Calculations on Ga₂Th₂Te [R3̄m] with r2SCAN+rVV10 yield a bare intraband plasma frequency ħω_p of 3.19 eV, a lowest unscreened intraband plasma energy over electric-field directions of 2.15 eV, a ħω of the lowest plasmon of 14.84 eV, a solar absorptance of an opaque sample of 49 %, a daylight transmittance of a 10 nm film of 31 % and a width of the energy range where the principal components of Re ε differ in sign of 0.00 eV. Calculations on CsTlZnF6 [Imma] with r2SCAN meta-GGA yield a VB1–VB2 splitting of 0.67 eV. With r2SCAN meta-GGA, we obtain for Y3AuAl2 [P4/mmm] a single-crystal elastic constant C11 of 102 GPa, a single-crystal elastic constant C12 of 45.7 GPa, a single-crystal elastic constant C13 of 67.2 GPa, a single-crystal elastic constant C33 of 83.3 GPa, a single-crystal elastic constant C44 of 52.7 GPa and a single-crystal elastic constant C66 of 52.9 GPa. With r2SCAN meta-GGA, we obtain for Sn₂Pd₃Ge [P2₁/m] a palladium 4d occupation number per atom of 9.3, a centre of gravity of the occupied Pd 4d states with respect to the Fermi energy of -3.59 eV, a tin 5s occupation number per atom of 1.5, a centre of gravity of the occupied Sn 5s states with respect to the Fermi energy of -7.43 eV, a tin 5p occupation number per atom of 2.5 and a centre of gravity of the occupied Sn 5p states with respect to the Fermi energy of -3.48 eV. Calculations on Li2BaThBr8 [P2/m] with r2SCAN+rVV10 yield an absolute value of eQV_zz/h at the barium nucleus of 48.7 MHz, a highest nuclear quadrupole resonance frequency of barium of 27.3 MHz, an EFG tensor eigenvalue V_zz for Th of -23.9 ×10²¹ V/m², a Th quadrupolar asymmetry parameter η_Q of 0.42, an absolute value of eQV_zz/h at the thorium nucleus of 1794 MHz and a highest nuclear quadrupole resonance frequency of thorium of 521 MHz. Calculations on NiMg₁₁Sr [C2/m] with r2SCAN meta-GGA yield a Sr 4d projected DOS at the Fermi level (states/eV per Sr atom) of 1.56 and a Ni 3d projected DOS at the Fermi level (states/eV per Ni atom) of 0.78. Calculations on Sc2Pd3Ag3 [P63/mmc] with r2SCAN meta-GGA yield a mean atoms-in-molecules (AIM) charge on Sc of 1.65 e, a mean atoms-in-molecules (AIM) charge on Pd of -0.67 e and a mean atoms-in-molecules (AIM) charge on Ag of -0.44 e. With r2SCAN+U, we obtain for MoZrScO₆ [P4₂nm] a density of states effective mass for electrons of 4.8 m₀, an effective DOS N_c (T = 300 K) of 2.6e+20 cm^-3, an energy difference from the first conduction band to the next with the same spin of 0.00 eV, a m_h* of 12 m₀, a hole DOS effective mass of 10 m₀ and an effective density of states at the valence band edge at 300 K of 8e+20 cm^-3. With r2SCAN+rVV10, we obtain for C8H18N2NiO6 [P21] an a-axis electron effective mass of 18 m₀ and an electron effective mass m_e* along the b direction of 37 m₀. Calculations on PtAg₂Cl₂F₄ [C2/m] with HSE06 hybrid DFT yield a calculated E_gap of 2.5 eV. With r2SCAN+U, we obtain for Cu₂Ba₂F₇ [P1̄] a barium 5p occupation number per atom of 5.9, a barium 5p band centre (filled states only, valence band top at zero) of -12.24 eV, a copper 3d occupation number per atom of 9.5, a copper 3d band centre (filled states only, valence band top at zero) of -3.13 eV, a fluorine 2p occupation number per atom of 5.7 and a fluorine 2p band centre (filled states only, valence band top at zero) of -5.09 eV. With r2SCAN meta-GGA, we obtain for Pt₂MgSc₂La [P3̄m1] a platinum 5d occupation number per atom of 9.0 and a centre of gravity of the occupied Pt 5d states with respect to the Fermi energy of -3.55 eV. With r2SCAN meta-GGA, we obtain for Pt₂YBa [P4/mmm] a mean imaginary dielectric constant ε₂ due to interband transitions at wavelengths of 800 to 2500 nm of 10. Calculations on ordered In₀.₅Ga₁.₅O₃ [Cm] with r2SCAN meta-GGA yield an EFG tensor eigenvalue V_zz for In of -3.29 ×10²¹ V/m², an In quadrupolar asymmetry parameter η_Q of 0.06, an absolute value of eQV_zz/h at the indium nucleus of 61.3 MHz and a highest nuclear quadrupole resonance frequency of indium of 10.2 MHz. Calculations on the 193Ir Mössbauer spectrum of ZnIr₂La₂ [C2/c] with r2SCAN meta-GGA yield an Ir Mössbauer isomer shift with respect to iridium metal of 1.65 mm/s. Calculations on Rb3Ca2UO6 [C2/m] with HSE06 hybrid DFT yield a maximum absolute site-projected moment within U spheres of 0.89 μ_B. Calculations on Li2BaGeTeSe3 [Cm] with r2SCAN meta-GGA yield a non-SOC r2SCAN band gap of 1.32 eV. Calculations on NpLi₂Rb₂Se₄ [C2/m] with r2SCAN+rVV10 shifted to the HSE06 gap yield a zero-frequency electronic refractive index of 2.20, a clamped-ion dielectric permittivity ε(∞) of 4.84, a refractive index at 589 nm of 2.36, an optical anisotropy Δn in the long-wavelength limit of 0.125, a birefringence Δn at 589 nm of 0.193 and a direct absorption edge (α = 1 μm⁻¹) of 2.44 eV. Calculations on Ga₁₀CuLa₂ [I4/mmm] with r2SCAN meta-GGA yield a lanthanum 5d occupation number per atom of 2.1, a centre of gravity of the occupied La 5d states with respect to the Fermi energy of -3.01 eV, a lanthanum 4f occupation number per atom of 0.2, a centre of gravity of the occupied La 4f states with respect to the Fermi energy of -1.54 eV, a copper 3d occupation number per atom of 9.7 and a centre of gravity of the occupied Cu 3d states with respect to the Fermi energy of -3.97 eV. Calculations on Ir₂RhZr₃ [Immm] with r2SCAN meta-GGA yield an absorptive part of the interband relative permittivity at 3 eV of 17 and an absorptive part of the interband relative permittivity at 5 eV of 14. Calculations on CuMg₅ [P4/mmm] with r2SCAN meta-GGA yield a NN Mg–Cu separation of 2.71 Å and a shortest Mg–Mg distance of 3.01 Å. With r2SCAN meta-GGA, we obtain for Pt₂Ca₃ [R3̄] a Ca 3d projected DOS at the Fermi level (states/eV per Ca atom) of 0.28 and a Pt 5d projected DOS at the Fermi level (states/eV per Pt atom) of 0.10. Calculations on La₄SbAsSe₂ [P2/m] with r2SCAN+rVV10 yield a single-crystal elastic constant C44 of 57.6 GPa, a single-crystal elastic constant C55 of 56.8 GPa, a single-crystal elastic constant C66 of 41.0 GPa, a single-crystal elastic constant C15 of -24.5 GPa, a single-crystal elastic constant C25 of 22.9 GPa and a single-crystal elastic constant C35 of -0.2 GPa. With r2SCAN + spin-orbit coupling, we obtain for C₂₆H₁₈Cl₂N₂Pd [P1̄] a spin splitting of the valence band of 0.00 meV, a spin-splitting parameter α of the valence band of 0.00 eV Å, a SOC-induced conduction-band spin splitting of 0.00 meV and a spin-splitting parameter α of the conduction band of 0.00 eV Å.